Simulation summary

PrPd6In6 [P6/mmm]
functional: r²SCAN+rVV10
mass density: 9.84 g/cm³
decomposition energy (negative if stable): 55 meV per atom
density of states at the Fermi energy: 0.39 per eV per atom

Cs2LuF5 [Imm2]
functional: r2SCAN meta-GGA
mass density: 5.62 g/cm³
cohesive energy per atom: 4.92 eV/atom

PbUO2F4 [C2/m]
functional: r2SCAN meta-GGA
mass density: 6.81 g/cm³
decomposition energy (negative if stable): -17 meV per atom
cohesive energy per atom: 5.33 eV/atom

Li2ThN2 [P-3m1]
functional: r2SCAN meta-GGA
mass density: 7.00 g/cm³
decomposition energy (negative if stable): -114 meV per atom
cohesive energy per atom: 4.95 eV/atom
lab value: Li2ThN2 (P-3): density = 6.98 g/cm³ (X-ray density)

Ra2Nb2O7 [Cmc2_1]
functional: r2SCAN meta-GGA
mass density: 7.06 g/cm³
cohesive energy per atom: 6.34 eV/atom

KTb2CuS4 [Cmcm]
functional: r2SCAN meta-GGA
mass density: 4.98 g/cm³
decomposition energy (negative if stable): -26 meV per atom

NbTe4I [C2/c]
functional: r²SCAN+D4
mass density: 6.08 g/cm³
decomposition energy (negative if stable): -2 meV per atom

Tl2PbS2 [R-3m]
functional: optB86b-vdW
mass density: 7.86 g/cm³